Simulation summary

According to r²SCAN ΔSCF on r²SCAN+rVV10 geometries, a surface Ti atom (bonded to 8 Si, and to F of the adsorbate; 0.1 Å above the adsorbate-free surface's top heavy atom; one of 3 alike) beside reacted TaF5 (split into F4Ta (on Si and Ti) and F (on Ti)) on pristine C54 TiSi₂(001) (coverage 0.64 per nm²) (remark: its lab check passed, but had no case like this; the thin slab distorts; the surface is metastable, as it has a lower form; other products may be lower) has a Ti 2p3/2 chemical shift referenced to the substrate's own Ti 2p3/2 line of 0.82 eV, an initial-state contribution to the substrate-referenced titanium 2p3/2 binding-energy shift of 1.14 eV and a relaxation contribution to the Ti 2p3/2 chemical shift with respect to the substrate peak of -0.32 eV.
According to r²SCAN ΔSCF on r²SCAN+rVV10 geometries, a Ti atom (in Br2HOTi; bonded to O and 2 Br, and to 2 O of the surface) of the adsorbed product of the step O-TiBr3* + H2O → O-TiBr2(OH)* + HBr (earlier: TiBr4 binds at O-H and loses Br as HBr) on hydroxylated anatase TiO2(001), with 4.7 terminal OH per nm² (coverage 0.78 per nm²) (remark: its lab check passed, but had no case like this; the real surface's full reconstruction is left out; the product may have lower forms; less sure for a transition metal in a compound) has a Ti 2p3/2 chemical shift referenced to the substrate's own Ti 2p3/2 line of -0.62 eV, an initial-state contribution to the substrate-referenced titanium 2p3/2 binding-energy shift of -0.75 eV and a relaxation contribution to the Ti 2p3/2 chemical shift with respect to the substrate peak of 0.13 eV.
According to r²SCAN ΔSCF on r²SCAN+rVV10 geometries, a surface Ti atom (bonded to 5 N, and to Si of the adsorbate; level with the adsorbate-free surface's top heavy atom) beside the adsorbed product of the step SiH2I2 → SiH2I* + I* on TiN(100) (clean surface) (coverage 0.86 per nm²) (remark: its lab check passed, but had no case like this; the program warned about the relaxation's electronic state; the product may have lower forms) has a Ti 2p3/2 chemical shift referenced to the substrate's own Ti 2p3/2 line of 0.13 eV, an initial-state contribution to the substrate-referenced titanium 2p3/2 binding-energy shift of 0.11 eV and a relaxation contribution to the Ti 2p3/2 chemical shift with respect to the substrate peak of 0.02 eV.